Simulation summary

[r²SCAN+rVV10] LiHo(CN2)2 (C2/m, #12) (remark: 4f moments left out): net moment = 0.0 μB per atom
[r²SCAN+rVV10] silicon diphosphide (R-3m, #166): energy of formation = 0.0 eV per atom
[DFT-r2SCAN] Na3CaMnO5 (P1, #1): volume = 12 Å³ per atom
[r²SCAN+rVV10] Cs2Fe5O9 (P-3m1, #164): density = 5.22 g/cm³, cohesive energy = 4.95 eV/atom, states at Fermi level = 0.20 per eV per atom